We ran r²SCAN with HSE06 band edges on TaRu deposited on gallium nitride (0001) (remark: this method failed its lab check) and found that its electron Schottky barrier is 0.81 eV and its hole Schottky barrier is 2.34 eV.